formula	space group	theory	formation energy [eV/atom]
trigonal In2Bi2Te5	P-3m1	SCAN+rVV10	-0.22
trigonal Zr3Se2Te4	P-3m1	optB88-vdW	-1.16
rhombohedral InAsO2	R-3m	RPA@r²SCAN	-1.20
rhombohedral InGa2AlO6	R-3	PBEsol	-2.06
orthorhombic SnGe3Si6	Imm2	PBEsol	0.05
tetragonal MnIrCu2	I4/mmm	HSE06	-0.04
tetragonal Cs3AuBr2	I4/mmm	MACE-MPA-0 (machine-learned potential)	-1.39
tetragonal Sc2TiAlC	P4/mmm	PBEsol	-0.61
rhombohedral SrLa2PbO6	R-3	WC	-2.63
monoclinic Y2CoRh2Ge	C2/m	BEEF-vdW	-0.70
trigonal Mo4Si2CN	P-3m1	PBEsol	-0.23
cubic MgMn4Sn	F-43m	OFR2	0.24